DFT results

Task: estimate the HSE result for Hf2ZrN (Cmmm) (+1.2% strain applied along the [010] axis).
Answer: minimum optical phonon frequency ω_min at the Γ point (imaginary modes negative) 108.0 cm^-1

Task: estimate the HSE result for Mg2Cd2Hg2TeS5 (C2) (-1.5% strain applied along the [010] axis).
Answer: minimum optical phonon frequency ω_min at the Γ point (imaginary modes negative) 24.06 cm^-1

Q: What does r²SCAN give for Ti2Pt2NiCuAl2 (P-4m2) (-3% strain applied along the [001] axis)?
A: The minimum optical phonon frequency ω_min at the Γ point (imaginary modes negative) is -36.34 cm^-1.

Task: estimate the GGA-PBEsol result for AgZrZnSn (Pmmm).
Answer: minimum optical phonon frequency ω_min at the Γ point (imaginary modes negative) 85.18 cm^-1, e-ph coupling constant 0.263 and electron mean free path λ (300 K) 11.48 nm

Task: estimate the rVV10 result for Sb4Se3 (Pnma) (1.5 GPa).
Answer: minimum optical phonon frequency ω_min at the Γ point (imaginary modes negative) 20.64 cm^-1

Task: estimate the r²SCAN result for Zn6SeSTe4 (I222) (-1.6% (010) biaxial strain).
Answer: minimum optical phonon frequency ω_min at the Γ point (imaginary modes negative) 50.65 cm^-1

Task: estimate the SevenNet-0 (machine-learned potential) result for Sc4Au6CuPd (I4mm).
Answer: minimum optical phonon frequency ω_min at the Γ point (imaginary modes negative) 22.70 cm^-1

Q: What does HSE give for ZrS2 (Fd-3m)?
A: The minimum optical phonon frequency ω_min at the Γ point (imaginary modes negative) is 58.72 cm^-1.

Task: estimate the GGA-PBEsol result for Na2AgAuS2 (P-6m2).
Answer: minimum optical phonon frequency ω_min at the Γ point (imaginary modes negative) 40.38 cm^-1

Task: estimate the GGA-PBEsol result for SiPtO4 (I41md).
Answer: minimum optical phonon frequency ω_min at the Γ point (imaginary modes negative) 101.2 cm^-1

Task: estimate the GGA-PBEsol result for Si6CSn2Ge3 (C2) (+1.6% (001) biaxial strain).
Answer: minimum optical phonon frequency ω_min at the Γ point (imaginary modes negative) 69.95 cm^-1

Q: What does PET-MAD-S 1.6 (machine-learned potential) give for YGaN2 (P2/m)?
A: The minimum optical phonon frequency ω_min at the Γ point (imaginary modes negative) is -254.9 cm^-1.

Experimentally, V2O5 (Pmmn) has a thermal conductivity of 4.4 W/(m K) (298 K).
Q: What does GGA-PBEsol give for α-V2O5 (Pmmn)?
A: The minimum optical phonon frequency ω_min at the Γ point (imaginary modes negative) is 63.02 cm^-1, the mean phonon thermal conductivity κ_ph at a temperature of 300 K is 5.258 W m-1 K-1 and the isotropic average of the lattice thermal conductivity tensor at 300 K in the absence of isotopic disorder is 5.264 W m-1 K-1.

Task: estimate the GGA-PBEsol result for Na2GeN2 (I4/mmm) (-1.5% (100) biaxial strain).
Answer: minimum optical phonon frequency ω_min at the Γ point (imaginary modes negative) 82.57 cm^-1

Q: What does r²SCAN give for Ag3PS4 (Pmn21) (+1% biaxial strain in the (100) plane, other dimensions held)?
A: The minimum optical phonon frequency ω_min at the Γ point (imaginary modes negative) is 25.47 cm^-1, the mean high-frequency relative permittivity is 6.352 and the directionally averaged long-wavelength refractive index is 2.520.

Q: What does GGA-PBEsol give for Y2MnRe3Al4C2 (Fmmm)?
A: The minimum optical phonon frequency ω_min at the Γ point (imaginary modes negative) is 67.41 cm^-1.

Q: What does MACE-MPA-0 (machine-learned potential) give for Li2NaAuO (P4/mmm)?
A: The minimum optical phonon frequency ω_min at the Γ point (imaginary modes negative) is 50.04 cm^-1.

Task: estimate the PET-MAD-S 1.6 (machine-learned potential) result for Sr2RuGa (R3m) (+0.75% (0001) biaxial strain).
Answer: minimum optical phonon frequency ω_min at the Γ point (imaginary modes negative) 76.92 cm^-1

Q: What does PET-OMAD-S+D3(BJ) (machine-learned potential) give for Ba2La4SO7 (R3m) (+4.5% (0001) biaxial strain)?
A: The minimum optical phonon frequency ω_min at the Γ point (imaginary modes negative) is -39.06 cm^-1.

Task: estimate the GGA-PBEsol result for NiCuAl (Imma) (on the lattice of TiCuAl).
Answer: minimum optical phonon frequency ω_min at the Γ point (imaginary modes negative) -97.32 cm^-1

Q: What does HSE06+D3(BJ) give for 1T-TaSe2 (-1.6% strain applied along the [11-20] axis)?
A: The minimum optical phonon frequency ω_min at the Γ point (imaginary modes negative) is 166.2 cm^-1.

Task: estimate the rVV10 result for Ti2S3Se (C2/m) (at the lattice parameters of Zr2S3Se).
Answer: minimum optical phonon frequency ω_min at the Γ point (imaginary modes negative) -82.79 cm^-1

Task: estimate the SevenNet-l3i5 (machine-learned potential) result for InAl4P3As2 (Imm2) (-3.6% (001) biaxial strain, out-of-plane dimension fixed).
Answer: minimum optical phonon frequency ω_min at the Γ point (imaginary modes negative) 58.99 cm^-1

Task: estimate the r²SCAN result for NaYIn2Cl6 (R3).
Answer: minimum optical phonon frequency ω_min at the Γ point (imaginary modes negative) 27.77 cm^-1, mean high-frequency relative permittivity 3.346, directionally averaged long-wavelength refractive index 1.829 and n_e − n_o -0.015